Calculated properties

1. amorphous HfO2 with 6.7 OH per nm², surface O atom (bonded to H and Hf, and to Mo of the adsorbate; 1.9 Å below the adsorbate-free surface's top heavy atom) beside intact adsorbed MoO2Cl2, coverage 0.84 per nm²: r2SCAN on r2SCAN+rVV10 geometries (remark: one small patch, and a learned potential made the glass) Bader charge of O (ground state) -1.28 e, Bader charge of O (with the core hole, counting its charge) -0.82 e